Simulation summary

Al3CuGe2Sc2Y [No. 38]; PET-MAD-S 1.6 (machine-learned potential); shear modulus (Hill average) 56.05 GPa; Young's modulus (Hill average) 139.0 GPa; Poisson's ratio (Hill average) 0.240; longitudinal speed of sound in a polycrystal 5.825 km/s; transverse speed of sound in a polycrystal 3.406 km/s; elastic Debye temperature 429.9 K
niobium molybdenum oxide Nb2Mo2O11 [No. 166]; MACE-MPA-0+D3(BJ) (machine-learned potential); shear modulus (Hill average) 28.76 GPa; Young's modulus (Hill average) 72.78 GPa; elastic constant C11 131.3 GPa; elastic constant C12 45.49 GPa; elastic constant C13 28.83 GPa; elastic constant C33 52.13 GPa
Na4NpO5 [I4/m]; MACE-MPA-0 (machine-learned potential); shear modulus (Hill average) 28.14 GPa; Young's modulus (Hill average) 70.24 GPa; elastic constant C11 53.53 GPa; elastic constant C12 27.50 GPa; elastic constant C13 39.14 GPa; elastic constant C33 153.9 GPa
CsH5KN [No. 8]; DFT-PBEsol; shear modulus (Hill average) 3.71 GPa; Young's modulus (Hill average) 10.01 GPa; highest zone-centre vibration of the computed cell 3121 cm⁻¹; Poisson's ratio (Hill average) 0.348; longitudinal speed of sound in a polycrystal 2.632 km/s; transverse speed of sound in a polycrystal 1.272 km/s
CCl4Lu4Si [No. 10]; SevenNet-l3i5+D3(BJ) (machine-learned potential); shear modulus (Hill average) 19.75 GPa; Young's modulus (Hill average) 50.96 GPa; highest zone-centre vibration of the computed cell 406.8 cm⁻¹; energy of mixing from Lu2CCl2 and Lu2SiCl2 in the R-3m structure 60.35 meV/atom; Poisson's ratio (Hill average) 0.290
zirconium aluminum carbide Zr3AlC [No. 63]; PET-OMat-S (machine-learned potential); shear modulus (Hill average) 73.86 GPa; Young's modulus (Hill average) 184.2 GPa; Poisson's ratio (Hill average) 0.247; longitudinal speed of sound in a polycrystal 6.195 km/s; transverse speed of sound in a polycrystal 3.590 km/s; elastic Debye temperature 451.6 K
Pt2BiSbAs2 [P21]; SevenNet-l3i5 (machine-learned potential); shear modulus (Hill average) 27.28 GPa; Young's modulus (Hill average) 75.19 GPa; highest zone-centre vibration of the computed cell 205.2 cm⁻¹; energy of mixing from PtSbAs and PtBiAs in the P213 structure 7.521 meV/atom; Poisson's ratio (Hill average) 0.378; longitudinal speed of sound in a polycrystal 3.539 km/s
intermetallic RhAg8 [No. 139]; PET-OMAD-S (machine-learned potential); shear modulus (Hill average) 41.81 GPa; Young's modulus (Hill average) 112.8 GPa; elastic constant C11 193.4 GPa; elastic constant C12 73.81 GPa; elastic constant C13 108.2 GPa; elastic constant C33 156.5 GPa
VCr5W2 [C2]; SevenNet-l3i5 (machine-learned potential); shear modulus (Hill average) 62.89 GPa; Young's modulus (Hill average) 174.2 GPa; highest zone-centre vibration of the computed cell 297.9 cm⁻¹; energy of mixing from V3W and Cr3W in the Immm structure -19.51 meV/atom; Poisson's ratio (Hill average) 0.385; longitudinal speed of sound in a polycrystal 5.546 km/s
K2NaNbSe4 [I-42m]; PET-MAD-S 1.6 (machine-learned potential); shear modulus (Hill average) 6.08 GPa; Young's modulus (Hill average) 16.44 GPa; elastic constant C11 40.55 GPa; elastic constant C12 7.74 GPa; elastic constant C13 7.12 GPa; elastic constant C33 41.42 GPa
aluminum niobium oxide AlNbO4 [No. 15]; SevenNet-0 (machine-learned potential); shear modulus (Hill average) 92.98 GPa; Young's modulus (Hill average) 243.8 GPa; Poisson's ratio (Hill average) 0.311; longitudinal speed of sound in a polycrystal 8.075 km/s; transverse speed of sound in a polycrystal 4.227 km/s; elastic Debye temperature 658.3 K
AuBr2ClK4 [No. 10]; DFT-PBEsol; shear modulus (Hill average) 7.75 GPa; Young's modulus (Hill average) 19.89 GPa; highest zone-centre vibration of the computed cell 147.8 cm⁻¹; Poisson's ratio (Hill average) 0.282; longitudinal speed of sound in a polycrystal 2.776 km/s; transverse speed of sound in a polycrystal 1.529 km/s
BiCs3CuRb2Sb [No. 160]; BLYP; shear modulus (Hill average) 5.22 GPa; Young's modulus (Hill average) 13.68 GPa; highest zone-centre vibration of the computed cell 186.7 cm⁻¹; Poisson's ratio (Hill average) 0.311; longitudinal speed of sound in a polycrystal 2.129 km/s; transverse speed of sound in a polycrystal 1.115 km/s
Cu2GeSSe2 [No. 44]; PET-MAD-S 1.6 (machine-learned potential); shear modulus (Hill average) 27.18 GPa; Young's modulus (Hill average) 72.06 GPa; Poisson's ratio (Hill average) 0.326; longitudinal speed of sound in a polycrystal 4.467 km/s; transverse speed of sound in a polycrystal 2.272 km/s; elastic Debye temperature 277.1 K
GePt2Si2 [No. 11]; PET-MAD-S 1.6 (machine-learned potential); shear modulus (Hill average) 53.09 GPa; Young's modulus (Hill average) 140.1 GPa; Poisson's ratio (Hill average) 0.320; longitudinal speed of sound in a polycrystal 4.447 km/s; transverse speed of sound in a polycrystal 2.290 km/s; elastic Debye temperature 296.8 K
Cd3STe3Zn [No. 160]; MACE-MPA-0 (machine-learned potential); shear modulus (Hill average) 14.78 GPa; Young's modulus (Hill average) 39.44 GPa; elastic constant C11 63.30 GPa; elastic constant C12 28.98 GPa; elastic constant C13 25.04 GPa; elastic constant C33 72.81 GPa